Co7Ge (space group C2/m) was studied in r2SCAN meta-GGA, where its shear modulus μ equals 83 GPa and its Young's modulus of elasticity equals 216 GPa.